* low-density a-InGaZnO4 model with ρ = 5.24 g·cm⁻³, Zn atom (bonded to 4 O at 1.93 to 2.04 Å), defect-free, quenched sample 4: HSE06 on r2SCAN geometries (remark: such values missed their lab check; a learned potential made the glass) quadrupole coupling C_Q of ⁶⁷Zn 17.7 MHz
* amorphous gallium zinc oxide (Ga:Zn = 2:1 in atomic ratio) with interstitial fluorine, charge -1, as a fluoride ion, with F bonded to Ga at 1.92 Å, Zn at 2.10 Å: r²SCAN (remark: a learned potential made the glass) highest harmonic wavenumber of the defect's atoms, with the host held 387 cm-1, Bader charge of that F -0.79 e
* Ga+Ta co-substituted ZrO2 with the tetragonal P42/nmc structure (cation-site fractions: 6.25% Ga, 6.25% Ta), stress-free, one quasi-random Zr28Ga2Ta2O64 cell: HSE (remark: the same calculation in r2SCAN+rVV10 missed its lab check; the tetragonal cell is distorted, and is tetragonal only on average; the cell is held, and may deform if free) mean static permittivity (at fixed strain) 52.6, lowest principal static permittivity (at fixed strain) 17.9, middle principal static permittivity (at fixed strain) 49.1, highest principal static permittivity (at fixed strain) 90.8
* N absorbed interstitially just under the Si-terminated (112) surface of MoSi2 (tetragonal), the most weakly bound atom of an adsorbed layer of 4.8 N atoms/nm² (4 per cell), with the others left on the surface, most stable site 2.15 to 4.3 Å deep: rev-vdW-DF2 largest displacement of a host atom (in the cell, from all its N atoms together) 0.37 Å, strain energy of the host lattice (in the cell, from all its N atoms together) 2.09 eV
* wurtzite AlN with Mg on 16.7% of the cation sites and Hf on 16.7% of the cation sites, stress-free, one quasi-random Al32Mg8Hf8N48 cell: GGA-PBEsol (remark: not checked against measurements) lattice constant a 3.244 Å, lattice constant c 5.033 Å
* aluminum nitride (AlN), point defect Si_{Al}, net spin 1 μB at charge 0 and 0 μB at charge -1: DD-r2SCAN (remark: one charge is never the lowest (negative U)) transition level above valence band (0/-1) 6.00 eV, transition level below conduction band (0/-1) 0.65 eV
* the gas-phase ion-pair formation e⁻ + pyrrole → C4H4N⁺ (SMILES C1=C[N]C=C1) + H⁻ + e⁻: CCSD(T)//ωB97X-D3(BJ) (remark: not checked against measurements; a ground state's spin is unsure) thermochemical threshold energy at 0 K 12.37 eV
* gaseous SiHMe(OEt)2, name: diethoxy(methyl)silane (DEMS): ωB97M-V without VV10//ωB97X-D3(BJ) dipole moment 1.03 D